Calculated properties

Within r2SCAN, the (20-3) surface plane of IrLa₄O₇ (space group C2/m, monoclinic) is found to have an E_surf of 0.89 J/m².

Within r2SCAN, the (11-20) surface plane of CdSr₃LiAsS₃ (space group R3m, rhombohedral) is found to have an E_surf of 0.79 J/m².

The (100) surface of LiOH·H2O (space group Ama2) was studied in r2SCAN+rVV10, where its E_surf equals 0.50 J/m².

Within r2SCAN, the (10-11) surface plane of AlMoSi (space group P3₂12, trigonal) is found to have an E_surf of 2.24 J/m².

The (111) surface plane of Rb₂C₂O₄ (space group Pbam, orthorhombic) was studied in r2SCAN, where its E_surf equals 0.23 J/m².

The (110) surface plane of Co₉LaGe₄ (space group I4/mcm, tetragonal) was studied in r2SCAN, where its E_surf equals 1.84 J/m².

Within r2SCAN, the (010) surface of CaSnO3 (space group Pnma) is found to have an E_surf of 1.49 J/m².

Within r2SCAN, the (001) surface plane of TaAgF₆ (space group P4₂/mcm, tetragonal) is found to have an E_surf of 0.20 J/m².

The (111) surface plane of Hf₄BaN₆ (space group Cmmm, orthorhombic) was studied in r2SCAN, where its E_surf equals 1.26 J/m².

Within r2SCAN, the (11-23) surface plane of ZnNi₂Ge₃ (space group R3m, rhombohedral) (NSP calculation) is found to have an E_surf of 1.15 J/m².

The (100) surface plane of Cu₄Ag₃₀Te₃I₃₂ (space group P2, monoclinic) was studied in r2SCAN+rVV10 (remark: perhaps lowered by a distortion), where its E_surf equals 0.23 J/m².

Within r2SCAN+rVV10, the (112) surface plane of Li₂KSbTe₄ (space group I-42m, tetragonal) is found to have an E_surf of 0.33 J/m².